Simulation summary

Compound  Space group  Case  Functional  Remark  Result
amorphous In-Ga-Zn oxide (In:Ga:Zn = 3:2:1)  -  In atom (bonded to 5 O and 1 H; to 5 O without the defect; 1.85 Å from the defect) at an O vacancy holding two H (charge 0; as two H on metals; the missing O was bonded to 2 In, 1 Ga and 1 Zn; nearest metals Zn at 1.7 Å, Ga at 2.0 Å, In at 2.8 Å, In at 2.8 Å and In at 3.2 Å)  LAK on r²SCAN geometries  such values missed their lab check, which had only other elements; a learned potential made the glass; includes a lasting rearrangement of the glass  quadrupole coupling C_Q of ¹¹⁵In -213 MHz
strontium and molybdenum co-doped tetragonal-phase HfO2 (P42/nmc), at 3.12% and 3.12% of cation sites, respectively  -  unstressed, disorder represented by a single Hf30SrMoO64 quasirandom cell  r²SCAN+rVV10  the tetragonal cell is distorted, and is tetragonal only on average  volume per cation site 33.48 Å³
bare TiO2(101) (anatase)  -  band of the Mo-O stretch of O bonded to Mo and two Ti (one mode per cell) at the reacting site after the step MoO2Cl2 → MoO2Cl* + Cl*, cell area 1.2 nm²  rev-vdW-DF2  such values missed their lab check in r2SCAN+rVV10; the product may have lower forms  harmonic wavenumber 755 cm-1
In-site Si near the a-HfO2/a-In3GaZn2O8 interface  -  0.4 Å deep in the a-In3GaZn2O8 layer measured from interface 2, bonded to 6 O  TASK  one site in one model; shallow levels aren't counted; includes a wider rearrangement of the stack  stable charge across the gap of amorphous In3GaZn2O8 1 e
P replacing Cu at the Σ5 [001](210) symmetrical tilt boundary of fcc Cu  -  1 P/(0.14 nm² GB), tension ⊥ GB, T = 0 K, fixed lateral cell, 30-site bicrystal, min. width 3.6 Å, GB–GB distance 12 Å, ε vs. clean bicrystal length, tension > 0  RPBE  -  normal stress (at 0% strain) 2.2 GPa; normal stress (at 3% strain) 6.1 GPa; normal stress (at 6% strain) 9.0 GPa; normal stress (at 9% strain) 11.1 GPa; normal stress (at 10.5% strain) 11.9 GPa; normal stress (at 11.25% strain) 9.9 GPa
Hf(NH3)CpCl3 adsorbed on Hf/N-terminated HfN(100)  -  -  rev-vdW-DF2  an adsorbate's ring lies on the surface, and has nearly left its metal  net Bader charge on the adsorbate -1.35 e; work function change on adsorption (one adsorbate per 1.54 nm²) -0.35 eV; highest harmonic wavenumber of the adsorbate 3452 cm-1
wurtzite zinc oxide  -  Ag substituting for Zn, lowest formation energy configuration for each q  HSEsol  not checked against measurements  relaxation volume (charge 0) 6.6 Å³; slope of the formation energy with tensile biaxial strain in the (001) plane (charge 0) -107 meV/%; slope of the formation energy with tensile strain under uniaxial stress along [100] (charge 0) -29 meV/%
anatase TiO2 with 2 In for Ti and 1 W for Ti in 16 formula units  -  lowest arrangement found, stress-free, space group C2, the ideal anatase cell's axes a ≤ b, single domain at 0 K and fixed strain  r²SCAN+rVV10 with PBEsol's Born charges and ε∞  this method missed its lab check; the cell is polar, so this may be a frozen ferroelectric's response  lowest principal static permittivity 23.0; middle principal static permittivity 53.3; highest principal static permittivity 57.4
cubic cadmium telluride  -  pair made of an interstitial H atom and an interstitial H atom, D_2d configuration, defect charge 0  RPBE at r²SCAN's lattice  -  bond length H-H (at the defect, 64-site cell, one k-point) 0.749 Å
magnesium aluminate spinel  -  interstitial Pt atom  r2SCAN meta-GGA  the guest may have taken a host atom's site  Bader charge of the Pt atom (defect charge +4) 1.58 e; Bader charge of the Pt atom (defect charge -2) -1.68 e
alpha-alumina  -  Co substituting for Al, total spin moment of 3 μB in the -1 charge state and 2 μB in the -2 charge state  DD-r²SCAN + one-dimensional multiphonon theory with HSE06 coupling  such values missed their lab check badly, and real capture can be far faster  direct multiphonon capture cross-section at 300 K (electron capture at charge -1) 6.4e-19 cm²
diamond cubic Si  Fd-3m  Zn on Si's site next to interstitial C, net spin 0 μB at charge 0 and 1 μB at charge -1, in a metastable form at charge -1  HSE06 hybrid DFT  it has rearranged away from the named sites; the same atoms are lower as another defect; one charge would lose its carrier to a band; such barriers missed their lab check, and real ones can be far lower  classical capture barrier from the configuration-coordinate curves (electron capture at charge 0) 0.06 eV
reaction CoCp(CO)2* → CoCp(CO)* + CO* on Co/Si-terminated CoSi2(110)  -  -  rev-vdW-DF2  this method missed its lab check; it probably has a faster way to split  activation barrier from the adsorbed reactant 0.38 eV; energy of the transition state relative to the gas-phase reactant -1.43 eV
reaction AlH2* → AlH* + H* on η2-CuAl(001)  -  -  non-spin-polarized r²SCAN+rVV10//rev-vdW-DF2 in VASP  the same calculation in rev-vdW-DF2 missed its lab check; these minima needn't be the lowest  forward barrier from the local minimum just before the transition state 0.362 eV; reverse barrier from the local minimum just after the transition state 0.098 eV
amorphous gallium-zinc oxide (5:1 Ga:Zn)  -  O atom (neighbours Ga at 1.86 Å (which has 3 O), Ga at 1.87 Å (4 O), Ga at 2.18 Å (4 O); 2.77 Å from the defect) at an O vacancy with one H 2.4 Å away (charge -1; as H on metal; the missing O was bonded to 2 Ga and 1 Zn; the metals nearest to the vacant site are Ga at 1.5 Å, Zn at 1.7 Å, Ga at 2.1 Å, Ga at 2.6 Å and Ga at 2.9 Å)  r2SCAN meta-GGA  not checked against measurements; a learned potential made the glass; metals trap two of the electrons; without the cell's charged background, about 0.2 eV higher per unit of positive charge; with the core hole its sign may differ  initial-state O 1s binding-energy shift (relative to its element's mean in the defect-free film) -0.22 eV; initial-state O 1s binding-energy shift (relative to the same atom without the defect) -0.91 eV
zinc-blende Si0.5Ge0.5  F-43m, cubic  pair made of P substituting for Ge and an interstitial F atom, an ordered alloy, charge 0, C3v symmetry, local vibrational mode: the highest of 5, mainly a stretch of Si-F  PBEsol at r²SCAN's lattice  -  harmonic wavenumber (64-site cell, one k-point) 438 cm-1
interstitial fluorine in amorphous gallium zinc oxide (Ga:Zn = 1:1)  -  -  HISS  a learned potential made the glass; not checked against measurements; a lower hop is often missed; one hop doesn't show how mobile it is  standard deviation over sites of the lowest single-hop barrier (charge -1, F moves to another place) 0.53 eV
periclase (magnesium oxide)  -  pair made of Sc substituting for Mg and Sc substituting for Mg, charge +1, spin 1/2, about D2h symmetry, nucleus: O with 4 Mg at 2.06 to 2.16 Å and 2 Sc at 2.15 to 2.16 Å, 2.15 Å from the atom with the most spin, mean of 2 alike  r²SCAN on HSE06 geometries  -  net spin on the atom (in its Voronoi cell) 0.048 electrons
amorphous indium-gallium oxide (1:2 In:Ga)  -  Ga atom (bonded to 4 O; 3.56 Å from the defect) at interstitial H (charge -1; as a hydroxyl; nearest metals Ga at 2.4 Å, Ga at 2.5 Å, Ga at 2.7 Å, Ga at 2.8 Å and In at 3.2 Å)  r2SCAN meta-GGA  such values missed their lab check; a learned potential made the glass; it may ionize in a larger cell; metals trap two of the electrons, and in HSE06 such forms are almost never as stable as charge +1  quadrupole coupling C_Q of ⁷¹Ga -27.6 MHz; field-gradient asymmetry η 0.87
amorphous In-Ga-Zn oxide (In:Ga:Zn = 4:1:1)  -  O atom (bonded to 3 In and 1 Zn; 3.98 Å from the defect) at interstitial H (charge -1; as a hydroxyl; nearest metals Ga at 2.5 Å, Ga at 2.5 Å, In at 2.6 Å, In at 2.7 Å and In at 2.8 Å)  LAK on r²SCAN geometries  such values missed their lab check; a learned potential made the glass; the structure isn't a minimum in HSE06; metals trap two of the electrons, and in HSE06 such forms are almost never as stable as charge +1  quadrupole coupling C_Q of ¹⁷O -2.01 MHz
gaseous MoBrCl3  -  -  ωB97M-V//ωB97X-D3(BJ)  the singlet is spin-contaminated, so the true gap may be twice this  energy of the singlet relative to the triplet 33.8 kJ/mol
gas-phase dissociation Mo(NCMe)2 → Mo(NCMe) + MeCN  -  NCMe: acetonitrile  CCSD(T)//ωB97X-D3(BJ)  not checked against measurements  bond dissociation energy at 0 K 1.84 eV
clean Ni(111)  -  ordered monolayer of the phosphonic acid C8H19O3P (R-PO(OH)2 → RPO3H* + ½ H2, R = octyl), coverage 3.85 molecules nm⁻², 1 per surface cell  rev-vdW-DF2  this kind of calculation missed its lab check; such changes were mostly too negative  change in work function on coating -1.17 eV
VN (vanadium nitride)  P-6m2, hexagonal  Be diffusion by exchange with a vacancy, on the V sublattice, in a pair with one V vacancy  PBEsol on r²SCAN geometries  the same calculation in r2SCAN missed its lab check; a structure wasn't relaxed in its final electronic state  activation energy of diffusion at a fixed vacancy concentration 1.58 eV
NbAl3 (niobium trialuminide)  I4/mmm, tetragonal  V_Nb–N complex  r²SCAN+rVV10 on rescaled r²SCAN geometries  not checked against measurements  log10 of the vacancies per host atom needed to trap half of the N (100 °C) -19.1; log10 of the vacancies per host atom needed to trap half of the N (400 °C) -10.9; log10 of the vacancies per host atom needed to trap half of the N (800 °C) -7.1
amorphous In-Zn oxide (In:Zn = 1:5)  -  Zn atom (bonded to 4 O at 1.92 to 2.11 Å), defect-free, quenched sample 4  LAK on r²SCAN geometries  such values missed their lab check; a learned potential made the glass; the sign means little, as η is near 1  quadrupole coupling C_Q of ⁶⁷Zn 20.9 MHz
wurtzite aluminum nitride  P63mc, hexagonal  Mo substituting for Al, total spin moment of 1 μB in the +2 charge state and 2 μB in the +1 charge state  DD-r²SCAN  such barriers missed their lab check, and real ones can be far lower  Marcus capture barrier (hole capture at charge +1) 0.41 eV
(CH3)3CNH2 adsorbed on Mo(110) precovered with 1.8 CH2CHCHCH2 per nm²  -  1.12 nm² cell  r²SCAN+rVV10//rev-vdW-DF2  the same calculation in rev-vdW-DF2 missed its lab check on clean surfaces; the layer has a lower arrangement that the search missed  adsorption energy (negative if bound) -1.27 eV; change in adsorption energy from the clean surface (positive if weaker) 0.22 eV
O-site Cl dopant in amorphous InGaZnO (In/Ga/Zn = 1/1/2)  -  -  HISS  a learned potential made the glass; not checked against measurements; the sites that gave a value needn't be typical  standard deviation over sites of the reaction energy of filling the O vacancy (from ½Cl2, charge 0 when empty and +1 when filled, Fermi level at the conduction band minimum) 0.39 eV
the reaction Co(acac)3* → Co(acac)2* + acac* on Co/Si-terminated CoSi(100) precovered with 2.6 CH3 per nm²  -  1.56 nm² cell, acac: acetylacetonate  RPBE//rev-vdW-DF2  the surface itself rearranges; any barrier to entering the layer is left out; DFT didn't follow the whole path; an earlier saddle may be higher  energy of the transition state relative to the gas-phase reactant 2.72 eV
protolytic cleavage of a ligand from Al(CH3)2Cl by CH3CH(CH3)OH yielding Al(CH3CH(CH3)O)(CH3)Cl and CH4 in the gas phase  -  -  transition-state theory with Eckart tunneling on CCSD(T)//ωB97X-D3(BJ)  the same calculation in ωB97M-V missed its lab check on rates; overstated, as the saddle lies below the reactants  log10 of the rate constant in cm³ molecule⁻¹ s⁻¹ (100 °C, high-pressure limit) -12.8; log10 of the rate constant in cm³ molecule⁻¹ s⁻¹ (200 °C, high-pressure limit) -13.4; log10 of the rate constant in cm³ molecule⁻¹ s⁻¹ (300 °C, high-pressure limit) -13.8; log10 of the rate constant in cm³ molecule⁻¹ s⁻¹ (400 °C, high-pressure limit) -14.0
nitrogen-doped t-Hf0.5Zr0.5O2 (P42/nmc), anion-site dopant fraction 3.12%, compensating oxygen-vacancy fraction 1.56% of O sites  -  polar-phase (111) in-plane lattice, ε_∥ = 0%, this phase in its lowest-energy epitaxial orientation, single quasirandom Hf16Zr16O61N2 supercell  r²SCAN+rVV10  -  effective coordination number of N 3.9; mean bond length of N 2.162 Å